Calculated properties

TiAu3 (P4/mmm) by PBEsol → formation energy from the elements -0.29 eV atom⁻¹
CoNi8 (I4/mmm) by PBEsol → formation energy from the elements -0.01 eV atom⁻¹
Cu2HOCl (P4mm) by optB88-vdW → formation energy from the elements -0.57 eV atom⁻¹
LiInZrSe3 (P21/m) by HSE06 → formation energy from the elements -1.17 eV atom⁻¹
Ti4WCu3 (P4/mmm) by LDA (remark: doubtful: it includes the strain energy of another functional's geometry) → formation energy from the elements -0.05 eV atom⁻¹
SrAg2Al3 (P6/mmm) by PET-MAD-S 1.6 (machine-learned potential) → formation energy from the elements -0.28 eV atom⁻¹
NaBaSF (P4/nmm) by r2SCAN → formation energy from the elements -2.64 eV atom⁻¹
Mg3CdS4 (P-43m) by r2SCAN → formation energy from the elements -1.45 eV atom⁻¹
MgVAsO2F8 (Cm) by BEEF-vdW → formation energy from the elements -2.53 eV atom⁻¹
LiIrS2 (P-3m1) by PBEsol → formation energy from the elements -0.81 eV atom⁻¹
ZrNbRu (I4mm) by r2SCAN → formation energy from the elements -0.37 eV atom⁻¹
PbGe3Sn2S2Se4 (Amm2) by PBEsol → formation energy from the elements -0.33 eV atom⁻¹
Hg2PbGeP4 (I-4) by LAK → formation energy from the elements 0.20 eV atom⁻¹
La2RhSe (R-3m) by HSE06 → formation energy from the elements -1.49 eV atom⁻¹
lutetium pyrosilicate (Lu2Si2O7) (C2/m) by HSE06 → formation energy from the elements -3.36 eV atom⁻¹
Hf2SnSe6 (R-3) by HSE06+D3(BJ) → formation energy from the elements -1.11 eV atom⁻¹
Sb2S5 (Fdd2) by BLYP → formation energy from the elements -0.16 eV atom⁻¹
LaTaO4 (Cmc21) by SevenNet-0+D3(BJ) (machine-learned potential) → formation energy from the elements -3.33 eV atom⁻¹
Na2RuClBr5 (I4mm) by PBEsol → formation energy from the elements -0.94 eV atom⁻¹
LiNbO3-type ZnPbO3 (R3c) by r2SCAN → formation energy from the elements -1.22 eV atom⁻¹
BiIn2SbTe6 (Pm) by rev-vdW-DF2 (remark: doubtful: it includes the strain energy of another functional's geometry) → formation energy from the elements -0.20 eV atom⁻¹
Ag3Cu (I4/mmm) by optB88-vdW → formation energy from the elements 0.07 eV atom⁻¹
Ti4AlN2S (P-6m2) by LDA → formation energy from the elements -1.68 eV atom⁻¹
ZrAu (Pmma) by HSE06 (remark: doubtful: it includes the strain energy of another functional's geometry) → formation energy from the elements -0.49 eV atom⁻¹
BiAlO2S (P4mm) by BEEF-vdW → formation energy from the elements -1.72 eV atom⁻¹
Ti2Nb4Ni5Ru (I4mm) by PET-OMat-S (machine-learned potential) → formation energy from the elements -0.23 eV atom⁻¹
VNi (Pm-3m) by r2SCAN (remark: doubtful) → formation energy from the elements -0.05 eV atom⁻¹
Ti3Ir2Ga3 (P-62m) by PET-OMAD-S (machine-learned potential) → formation energy from the elements -0.68 eV atom⁻¹
CaInMnF6 (P312) by PBEsol → formation energy from the elements -2.68 eV atom⁻¹
MnFePd (I4mm) by PBEsol (remark: not the ground state) → formation energy from the elements 0.13 eV atom⁻¹
HfIrCoAl (F-43m) by HSE06 → formation energy from the elements -1.00 eV atom⁻¹
TaNbMo2P4 (Amm2) by AM05 → formation energy from the elements -0.89 eV atom⁻¹